DFT results

Formula; Space group; Method; Result
tetragonal Ni4Pt4Cu6Sb5; No. 82; r²SCAN; "ρ 11.81 g/cm^3; cohesion energy 4.16 eV per atom; DOS at EF 0.316 per eV per atom"
trigonal CuCo5Au6O12; No. 162; r2SCAN+U; "ρ 10.80 g/cm^3; E_hull (compound itself excluded from the hull) 2 meV per atom; DOS at EF 0.16 per eV per atom"